Computed values

Compound & Space group & Functional & Computed electronic band gap [eV] \\
\hline
ScZrCdZn & P4mm & HSE06 hybrid DFT & 0.00 \\